Computed values

Q: What does vdW-DF give for the La-Au-Ag compound LaAu4Ag2 (#139)?
A: The density of states within about 0.4 eV of the Fermi level is 0.472 states/eV per atom.

Q: What does DFT-PBEsol give for a (100) slab of Au-Sn compound AuSn (#62) (film 17.3 angstroms in thickness)?
A: The work function is 4.4 eV.

Q: What does optB88-vdW give for Ge2NY4(001) surface (#139) (film 7.5 angstroms in thickness)?
A: The density of states within about 0.2 eV of the Fermi level is 0.748 states/eV per atom.

Task: estimate the WC result for a (110) slab of La-Cu-Zn compound La4CuZn (#123) (film 10.5 angstroms in thickness).
Answer: density of states within about 0.2 eV of the Fermi level 1.272 states/eV per atom

Task: estimate the DFT-HSE06 result for MgCd2Zn4Te7 (R3m).
Answer: calculated widest gap near the Fermi level 1.744 eV and calculated gap between filled and empty levels 1.744 eV

Task: estimate the DFT-HSE06 result for ordered PbS0.75Se0.25 (#65).
Answer: calculated widest gap near the Fermi level 0.793 eV and calculated gap between filled and empty levels 0.793 eV

Q: What does PBEsol+D3(BJ) give for a (100)-oriented film of B2La3N4 (about 7 Å thick, with cerium in place of the outermost lanthanum)?
A: The magnetic moment is 0.0 μB per atom.

Q: What does DFT-r2SCAN give for the Fe-Ir-Ni compound Fe4Ir7Ni (#164)?
A: The lattice constant a is 2.694 Å and the lattice constant c is 25.60 Å.